First-principles data

Ag2ScAl (Fm-3m), (001) top surface, current in that plane and perpendicular to [110], single crystal with fully diffuse surfaces | r2SCAN + a Boltzmann size-effect model (remark: not checked against measurements; its bulk resistivity comes from a calculation that missed its lab check) | thin-film resistivity at 295 K (5 nm thick): 27.0 μΩ cm | thin-film resistivity at 295 K (10 nm thick): 22.2 μΩ cm | thin-film resistivity at 295 K (20 nm thick): 19.7 μΩ cm
amorphous HfO2 surface bearing 6.7 OH groups per nm², reaction O-H* + Hf(NMe2)4 → O-Hf(NMe2)3* + HNMe2 (Hf(NMe2)4 = tetrakis(dimethylamido)hafnium), 1.19 nm² cell | HSE06-D3(BJ)//r2SCAN+rVV10 (remark: r2SCAN+rVV10 missed its lab check on barriers; a lower path may exist; one patch of a glass that a learned potential made) | transition-state energy (relative to the separated reactants): -2.05 eV
SiMe3Cl adsorbed on Mo(110), with half a layer of O in threefold hollows (2×1), coverage 0.89 per nm², intact | rev-vdW-DF2 (remark: not checked against measurements; at best metastable, as a reacted form is lower in r2SCAN+rVV10) | adsorption energy (negative if bound): -0.62 eV
oxygen interstitial (O_i) in a-In-Ga-Zn-O with In:Ga:Zn = 5:1:3, at a site where it rests at charge 0 as a peroxide ion, with O bonded to Ga at 2.03 Å, Zn at 2.14 Å, In at 2.37 Å, and O bonded to Zn at 2.13 Å, Zn at 2.21 Å, In at 2.31 Å | HISS (remark: a learned potential made the glass; not checked against measurements, and a related check on crystals missed; one site in one model) | transition level below conduction band (0/-2): 1.02 eV | transition level above valence band (0/-2): 2.03 eV
amorphous InGaZnO4 of low density (4.75 g/cm³), O atom (bonded to 2 In and 1 Ga; 3.10 Å from the defect) at interstitial H (charge -1; as a hydroxyl; nearest metals Ga at 2.4 Å, In at 2.5 Å, Zn at 2.7 Å, In at 2.9 Å and In at 3.0 Å) | LAK on r2SCAN geometries (remark: such values missed their lab check; a learned potential made the glass; metals trap two of the electrons, and in HSE06 such forms are almost never as stable as charge +1) | quadrupole coupling C_Q of ¹⁷O: 3.22 MHz
gas-phase reaction Ge(tBu)Cl3 → GeCl3 + tBu | a collision-limit estimate on ωB97M-V//PBE0-D3(BJ) (remark: not checked against measurements) | log10 of an upper bound on the high-pressure rate constant in s⁻¹ (200 °C): -12.7 | log10 of an upper bound on the high-pressure rate constant in s⁻¹ (300 °C): -6.9 | log10 of an upper bound on the high-pressure rate constant in s⁻¹ (400 °C): -2.8
Ge-H bond cleavage in Ge(SiH3)F2-H (SiGe cluster model) by aqueous HF, 3 further explicit waters, etchant at 1 mol/L, associative path | PBE0-D3(BJ)/SMD//B3LYP-D4 (remark: this method missed its lab check; the change with temperature is unreliable; ωB97M-V's barriers for Ge and SiGe are far above those from measured etch rates) | log10 of the Eyring rate per bond in s⁻¹ (80 °C, 1 mol/L of etchant): -5.0
gas-phase dissociation GaMe3(OMe2)⁺ → GaMe3 + Me2O⁺ | ωB97M-V//ωB97X-D3(BJ) (remark: not checked against measurements) | dissociation energy at 0 K: 2.48 eV